Computed values

HISS run on Mg2SeTe [P3m1] finished: theoretical Eg^dir = 3.025 eV
HSE06 run on In3Ga2As2Sb3 [I-4m2] finished: theoretical Eg^dir = 0.211 eV
r2SCAN+SOC run on BaLi₂SiTe₄ [I4̄2m] finished: theoretical Eg^dir = 1.039 eV
HISS run on Sn₅CdSe₆ [C2/m] finished: theoretical Eg^dir = 0.499 eV
r2SCAN run on Zr2TiO6 [P42/mnm], (100) surface, 9.5 Å film finished: theoretical Eg^dir = 3.370 eV
HSE06 run on PbZrO₄(1 1 0) slab [I4₁md], 7.4-Å-thick slab finished: theoretical Eg^dir = 2.671 eV
HSE12s run on Bi₂Te₂Se(0 1 0) slab [P2₁/m], 8.7-Å-thick slab (remark: doubtful: the cells may differ in a second way, such as a distortion that only some of them made, so their differences needn't come from the stated change) finished: theoretical Eg^dir = 1.159 eV [observed: bulk Bi2Te2Se (R-3m): band gap 0.3 eV]
r2SCAN run on Sc2AsSb [R-3m], (11-20) surface, 3.9 Å film finished: theoretical Eg^dir = 1.108 eV
LDA run on Y₂Ge₃N₄O₃, film, in (100) orientation,, ≈8-Å-thick layer with the outermost N substituted by P, indices in the ordered crystal's lattice basis finished: theoretical Eg^dir = 0.324 eV
GW (G0W0@r2SCAN) run on ZnCdSeTe(0 1 0) slab [Cc], 4.3-Å-thick slab finished: theoretical Eg^dir = 4.234 eV
LDA run on wurtsalt ZnZrN2 [P3m1], (11-20) surface, 8.2 Å film finished: theoretical Eg^dir = 2.170 eV
HSE06+D3 run on LiCN₄H₂O [P1̄], free-standing 2D crystal, 1-layer finished: theoretical Eg^dir = 5.710 eV
r2SCAN+D3(BJ)-ATM run on BaGeAs₂(1 1 0) slab [I4̄2d], 15.8-Å-thick slab finished: theoretical Eg^dir = 1.203 eV
HSE06+D3(BJ) run on ordered SnSe₁.₅Te₀.₅ [Pmn2₁], free-standing 2D crystal, 1-layer finished: theoretical Eg^dir = 0.659 eV
r2SCAN+rVV10 run on CdO [Pm-3n], (111) surface, 7.2 Å film finished: theoretical Eg^dir = 1.359 eV [observed: bulk CdO (Fm-3m): smallest direct gap 2.3 eV (approximate)]
r2SCAN run on Ta₂Mg₂O₇(0 1 0) slab [P1̄], 15.4-Å-thick slab finished: theoretical Eg^dir = 4.595 eV